Simulation summary

1. monoclinic NbBa2TlO6 (C2/m, No. 12): DFT-HSE06 volume 14.8 Å³/atom
2. tetragonal MgY2Ge2 (P4/mbm, No. 127): DFT-PBE density 5.12 g/cm³, energy above competing phases -45 meV/atom, cohesive energy 4.27 eV/atom, states at Fermi level 0.30 per eV per atom
3. tetragonal PdNaPS4 (I4/mcm, No. 140): DFT-PBE formation energy -0.58 eV/atom
4. LuSeF (Pnma): r2SCAN+rVV10 volume 20.0 Å³/atom
5. monoclinic CdBiO2Cl (P2_1/m, No. 11): r2SCAN+rVV10 net magnetic moment 0.00 μB/atom
6. BaCd2I6 (P-3m1): HSE06+D3 calculated band gap 3.21 eV
7. cubic Ti3O4 (I-43d, No. 220): DFT-PBE density 5.32 g/cm³, energy above competing phases 375 meV/atom, cohesive energy 6.47 eV/atom, states at Fermi level 0.53 per eV per atom
8. rhombohedral TaSn2CrO6 (R3, No. 146): DFT-r2SCAN density 5.71 g/cm³, energy above competing phases 26 meV/atom, cohesive energy 5.74 eV/atom